Computed values

Nb at the Σ17 (530)[001] symmetric tilt grain boundary in bcc Mo, most stable site, one solute atom per 0.87 nm² by r2SCAN -> solute-to-nearest-Mo distance for the Nb solute 2.71 Å, Bader partial charge of the Nb impurity atom 0.74 e, Voronoi cell volume of the Nb solute 18.1 Å³